Within r²SCAN, Mg2Al3B10 (P6/mmm) is found to have a mean Bader basin volume (Mg) of 4.9 Å³, a mean Bader basin volume (Al) of 4.1 Å³ and a mean Bader basin volume (B) of 11.0 Å³.
BiZrS2 (R-3m) was studied in r²SCAN, where its formation energy equals -1.22 eV/atom.
C14H18Cl2N2Pt (#14) was studied in r2SCAN+rVV10, where its electrons per atom (filled shells, N 2p) equals 3.4, its band centre from the valence band top (filled shells, N 2p) equals -5.69 eV, its electrons per atom (filled shells, H 1s) equals 0.7, its band centre from the valence band top (filled shells, H 1s) equals -5.53 eV, its electrons per atom (filled shells, Pt 5d) equals 8.5 and its band centre from the valence band top (filled shells, Pt 5d) equals -1.79 eV.
C12H14N2O6S (#15) was studied in r2SCAN+rVV10, where its quadrupole coupling size (S) equals 10.9 MHz and its highest NQR line (S) equals 5.75 MHz.
LaRhPt (P-6m2) was studied in r²SCAN, where its reflectance (450 nm) equals 56 %, its reflectance (550 nm) equals 59 %, its reflectance (633 nm) equals 58 % and its reflectance (650 nm) equals 58 %.
CrNi9V2 (#123) was studied in r²SCAN, where its interband ε2 (3 eV) equals 20 and its interband ε2 (5 eV) equals 6.3.
Within r²SCAN, CuRh6Zn (#12) is found to have an interband ε2 (3 eV) of 15 and an interband ε2 (5 eV) of 5.6.
Within r²SCAN, Al2BaPt (#63) is found to have a formation energy of -0.86 eV/atom.